the surface reaction cyclo[C(CH2CH3)CH2CH2CH2CH2CH](ads) → cyclo[C(CH2CH3)CH2CH2CH2CHCH](ads) + H(ads) on Mo(110) was studied in r2SCAN+rVV10//rev-vdW-DF2 (remark: not checked against measurements), where its energy change of the surface reaction, each species adsorbed on its own equals -0.65 eV.
the reaction RuO(CH2CHCHCH2)* → RuO* + CH2CHCHCH2* on Ru(10-11) was studied in optB88-vdW//rev-vdW-DF2 (remark: this method puts whole depositions too far uphill), where its energy change of the surface reaction, each species adsorbed on its own equals 0.00 eV.